MACE-MPA-0 (machine-learned potential) gives YNiLi (space group Pmma) (remark: doubtful: it relaxed to a cell whose proportions differ from the given one's by over 8%; without LO-TO splitting) a highest zone-center phonon of 360 cm⁻¹.

PET-OMAD-S (machine-learned potential) gives trigonal Pb₃Zn₅S₆Te₂ (space group P3m1) a formation energy of -0.47 eV per atom.

DFT-HSE06 gives Y2Rh5P2 (space group P4/mmm) a computed band gap of 0.00 eV.

DFT-r2SCAN predicts that tetragonal CrCo₂PdN (space group P4/mmm) has a volume of 11.3 Å³ per atom.

mTASK gives triclinic Zn₄Cd₆SeSTe₈ (space group P1) a computed smallest direct gap of 2.150 eV.

DFT-PBEsol gives hexagonal Sc₇P₃ (space group P6₃mc) a formation energy of -1.02 eV per atom.

DFT-r2SCAN gives La4GePTe2 (space group Imma) (Imma order with 62% unlike pairs) a density of 5.979 g/cm³, a mean distance to the nearest neighbour of 3.097 Å, a lattice constant a of 8.901 Å, a lattice constant b of 12.68 Å and a lattice constant c of 9.001 Å.

DFT-r2SCAN gives orthorhombic Nb₂WCo₄Ag (space group Pmmm) a density of states within about 0.2 eV of the Fermi level of 0.846 states/eV per atom.

DFT-PBEsol gives SrLaAgSe3 (space group C2/m) (-1.5% biaxial strain in the (010) plane) an energy relative to the unstrained cell of 3.092 meV/atom and a mean in-plane stress, positive in tension of -1.215 GPa.

DFT-r2SCAN gives Sn3GeO8 (space group Pmmm) (-0.5% biaxial strain in the (010) plane) a volume of 11.4 Å³ per atom.

DFT-PBEsol predicts that Pt2Al (space group I4/mmm) has a density of 16.04 g/cm³, a mean distance to the nearest neighbour of 2.584 Å, a lattice constant a of 2.835 Å, a lattice constant c of 10.75 Å and a mean distance from the Pt site to its 12 nearest neighbours of 2.777 Å.

MACE-MPA-0 (machine-learned potential) predicts that Hf4InC2As (space group P-6m2) has a volume of 16.8 Å³ per atom.

mBEEF gives tetragonal La₄Al₂O (space group I4/mmm) a formation energy of -1.05 eV per atom.

BLYP predicts that tetragonal SnNi₄S₄ (space group I4̄2m) (remark: doubtful: it includes the strain energy of another functional's geometry) has a formation energy of 0.01 eV per atom.

PET-OMat-S (machine-learned potential) gives tetragonal Hf₂MnRh (space group P4/mmm) a formation energy of -0.61 eV per atom.

PET-OMAD-S (machine-learned potential) gives orthorhombic Ni₂CuIn₅ (space group Imm2) a volume of 19.3 Å³ per atom.

WC predicts that SrZn3Ga (space group I4mm) (+0.75% biaxial strain in the (110) plane) has a volume of 19.1 Å³ per atom.

rev-vdW-DF2 predicts that Zr4S2Se5Te (space group P3m1) (-0.75% biaxial strain in the (0001) plane) has a density of states within about 0.4 eV of the Fermi level of 0.214 states/eV per atom, an energy relative to the unstrained cell of 1.053 meV/atom and a mean in-plane stress, positive in tension of -0.893 GPa.

revPBE0 gives anatase-type SnO₂ a computed smallest direct gap of 4.688 eV. Measurements on SnO2 (P42/mnm) find a band gap of 3.5 eV (approximate).

SOGGA11 predicts that triclinic C₁₀H₁₂P₂O₄ (space group P1̄) (at 0.5 GPa) has a hole mass (harmonic mean over directions) of 2.481 m_e.

HSEsol+SOC gives tetragonal Ba₂Pt₃AuSn₄ (space group P4̄m2) a volume of 23.7 Å³ per atom.

SevenNet-0 (machine-learned potential) gives monoclinic Ti₆C₅Se (space group C2/m) (remark: without LO-TO splitting) a highest zone-center phonon of 636 cm⁻¹.

SevenNet-0+D3(BJ) (machine-learned potential) predicts that monoclinic C₅H₈N₄O₄ (space group Cc) (at 2 GPa) (remark: without LO-TO splitting) has a highest zone-center phonon of 3400 cm⁻¹.

GLLB-SC predicts that trigonal InAl₃B₂N₆ (space group P3m1) (at 10 GPa) has an electron effective mass of 0.71 electron masses.

vdW-DF2 predicts that cubic ZnRhTe (space group F4̄3m) has a mean Fermi velocity of 5.198 10⁵ m/s.

DFT-HSE06 predicts that monoclinic LaRuGeSi (space group P2₁/m) has a density of states within about 0.2 eV of the Fermi level of 0.299 states/eV per atom, a shear modulus (Hill average) of 65.38 GPa, a Young's modulus (Hill average) of 166.7 GPa, a Poisson's ratio (Hill average) of 0.275, a longitudinal speed of sound in a polycrystal of 5.384 km/s and a transverse speed of sound in a polycrystal of 3.000 km/s.

DFT-HSE06 gives orthorhombic Li₂TlGaSe₄ (space group Ama2) (remark: doubtful: it includes the strain energy of another functional's geometry) an energy relative to the I-4 order of 37.98 meV/atom.

HSE06+D3 gives monoclinic CHN₅O₃ (space group Cc) a computed band gap of 4.85 eV.

DFT-HSE06 gives Ca2Lu3ScO8 (space group Cm) a formation energy of -3.46 eV per atom.

MACE-MPA-0 (machine-learned potential) gives rhombohedral As₄SeS₂ (space group R3̄m) (remark: doubtful: it includes the strain energy of another functional's geometry) a formation energy of -0.03 eV per atom.

DFT-HSE06 gives trigonal Ag₃In₂ (space group P3̄m1) a computed band gap of 0.00 eV.

PET-OMat-S (machine-learned potential) predicts that rhombohedral SrCoCuZn (space group R3m) has a volume of 20.2 Å³ per atom.